Simulation summary

According to r2SCAN, an O atom (bonded to 1 In and 2 Ga; 3.40 Å from the defect) at an O vacancy (charge +2; the missing O was bonded to 2 Ga and 1 Zn; nearest metals Ga at 2.5 Å, Ga at 2.9 Å, Zn at 3.0 Å, Ga at 3.6 Å and In at 3.8 Å) in low-density amorphous InGaZnO4 (4.75 g/cm³) (remark: not checked against measurements; a learned potential made the glass; without the cell's charged background, about 0.2 eV higher per unit of positive charge; with the core hole its sign may differ) has an initial-state O 1s binding-energy shift (relative to its element's mean in the defect-free film) of 0.53 eV and an initial-state O 1s binding-energy shift (relative to the same atom without the defect) of 0.64 eV.